GW (G0W0@HSE06) predicts that Al₂GeSe (I-42d, tetragonal) (at 4 GPa) has a calculated lowest direct band-gap energy E_dir of 2.132 eV.

HSE06+BSE gives K2NaGeOF5 (I4mm) a lowest direct exciton binding energy of 1.878 eV, an optical gap (lowest bright exciton) of 3.467 eV and a refractive index at 589 nm including excitonic effects of 1.558.